Computed values

crystal; space group; system; functional; calculated smallest direct gap [eV]; observed
SrBi2O6; P-31m; -1.5% [0001] uniaxial strain; HSE06@PBE; 2.849; -
ordered ZnS0.625Se0.375; P3m1; -1% [1-100] uniaxial strain; HSE06@PBE; 2.455; -
rock-salt CaS; -; -; B3LYP; 4.801; smallest direct gap = 5.34 eV (NaCl structure, 2 K, at X)
InGaAl4P6; C222; -; HSE06@PBE; 2.289; -